Simulation summary

r2SCAN+rVV10 run on Pt(001) top electrode / P4mm PbTiO3(001) / SrO-terminated SrRuO3(001) bottom electrode stack under short-circuit conditions, N = 17 cation planes, TiO2 termination, cubic-perovskite SrRuO3 and fcc Pt strained into registry with the film, abrupt monodomain model, down-polarized, counting from the top interface (remark: not checked against measurements) finished: out-of-plane polar cation–anion displacement δz in cation plane 7 = 0.27 angstrom, out-of-plane polar cation–anion displacement δz in cation plane 8 = 0.34 angstrom, out-of-plane polar cation–anion displacement δz in cation plane 9 = 0.27 angstrom, out-of-plane polar cation–anion displacement δz in cation plane 10 = 0.34 angstrom, out-of-plane polar cation–anion displacement δz in cation plane 11 = 0.27 angstrom, out-of-plane polar cation–anion displacement δz in cation plane 12 = 0.34 angstrom